DFT results

compound; space group; case; functional; remark; result
Ti2CN; I41/amd; Li interstitial migration, ordered phase of the alloy; r2SCAN; -; "Bader atomic charge of lithium in the transition-state configuration 0.79 e; transition-state lithium magnetic moment 0 μB; transition-state relaxation volume 11.1 Å^3; minimum Li-N distance at the transition state 1.64 angstrom; minimum Li-C distance at the transition state 1.79 angstrom; minimum Li-Ti distance at the transition state 1.88 angstrom"
Ti2AlN; P63/mmc; Li interstitial defect; r2SCAN; -; "Li Bader charge 0.76 e; local magnetic moment on Li 0 μB; defect relaxation volume 8.3 Å^3; shortest Li-Al interatomic distance 2.15 angstrom; shortest Li-Ti interatomic distance 2.79 angstrom"
NbC; Fm-3m; Li migration by the interstitial mechanism; r2SCAN; -; "Bader atomic charge of lithium in the transition-state configuration 0.77 e; transition-state lithium magnetic moment 0 μB; transition-state relaxation volume 10.4 Å^3; minimum Li-C distance at the transition state 1.76 angstrom; minimum Li-Nb distance at the transition state 2.02 angstrom"
VN; P-6m2; Li migration by the interstitial mechanism; r2SCAN; a structure wasn't relaxed in its final electronic state; "Bader atomic charge of lithium in the transition-state configuration 0.80 e; transition-state lithium magnetic moment 0.06 μB; transition-state relaxation volume 8.5 Å^3; minimum Li-V distance at the transition state 1.85 angstrom; minimum Li-N distance at the transition state 2.02 angstrom"
wurtzite BeO; P63mc; F on O's site next to Li on Be's site, charge 0, atom: Li with 3 O at 1.79 to 1.80 Å and 1 F at 1.85 Å, part of the defect; r2SCAN; -; ground-state q_Bader(Li) 0.82 e
tantalum(III) nitride; P-62m; Li interstitial migration; r2SCAN; -; "Q_Bader(Li), lowest-energy state 0.76 e; Li magnetic moment in the lowest-energy configuration 0 μB; relaxation volume in the lowest-energy state 7.1 Å^3; shortest Li–N interatomic distance in the most stable configuration 1.63 angstrom; shortest Li–Ta interatomic distance in the most stable configuration 1.96 angstrom"